- AuCu4Sn3 (Pmm2): r2SCAN density of electronic states g(E) within roughly 0.4 eV on either side of the Fermi level 0.379 states/eV per atom
- VIrPb (F-43m): HSE06 (remark: without LO-TO splitting) ω_max(Γ) 184 cm^-1